Calculations on Ru at the [-111] Σ13 (431) symmetric tilt grain boundary in bcc Mo (1 solute atom per 1.01 nm²) with r²SCAN (remark: this method missed its lab check) yield a lowest segregation energy, referenced to a substitutional site in bulk Mo (negative values favour segregation) of -0.90 eV.